DFT results

crystal & system & method & remark & result \\
\hline
In-Ga-Zn oxide (amorphous, 2:1:3 metal atomic ratio) & O atom (bonded to 1 In and 2 Zn; 2.86 Å from the defect) at an O vacancy (charge 0; the missing O was bonded to 1 In, 1 Ga and 2 Zn; nearest metals Zn at 1.6 Å, Zn at 1.6 Å, In at 2.0 Å, Ga at 2.3 Å and Zn at 3.3 Å) & r²SCAN & not checked against measurements; a learned potential made the glass; with the core hole its sign may differ & O 1s BE shift (initial state only) vs. mean O BE of the defect-free film -0.69 eV; initial-state O 1s core-level binding energy shift relative to the same atom in the defect-free structure 0.09 eV \\
β-Si3N4(0001) (NH2: 6.0 nm⁻², NH: 6.0 nm⁻²) & band of the rock of NH2 bonded to Si (the lower in wavenumber of 2 such; 2 modes per cell) at the reacting site after the step Ru(dmbd)(CO)3 → Ru(dmbd)(CO)2* + CO (dmbd = 2,3-dimethylbutadiene), in-plane cell area of 1.5 nm² & r2SCAN+rVV10 & such values missed their lab check in r2SCAN+rVV10; the product may have lower forms & intensity-weighted mean harmonic frequency 856 1/cm; harmonic freq. (deuterated, H → D) 685 1/cm \\